Computed values

| Compound | Space group | Theory | Remark | ΔEf [eV atom⁻¹] |
|---|---|---|---|---|
| TiTa4 | R-3m | HSE | doubtful: it includes the strain energy of another functional's geometry | 0.06 |
| Pb3GeSn2 | P3m1 | GGA-PBEsol | - | 0.22 |
| LiSe8 | P-1 | GGA-PBEsol | doubtful: it includes the strain energy of another functional's geometry | -0.04 |
| RbOsF6 | R-3 | HSE | - | -2.31 |
| Ga2AlAsBi2 | P3m1 | GGA-PBEsol | - | 0.00 |
| RbRaF6 | Pm-3 | r²SCAN+SOC | - | -2.09 |
| SnPbMg2SeTe3 | Pm | HSE | - | -0.71 |
| NaTlS2 | R3m | LAK | doubtful: it includes the strain energy of another functional's geometry | -0.62 |